Simulation summary

Crystal & Space group & Functional & Remark & Mixing enthalpy with respect to P$\bar{3}$m1 Y$_{3}$PSb$_{2}$ and P$\bar{3}$m1 Y$_{3}$PAs$_{2}$ [meV atom⁻¹] \\
\hline
Y3PSbAs & C2/m & r²SCAN+D3(BJ) & doubtful: it includes the strain energy of another functional's geometry & 24.43 \\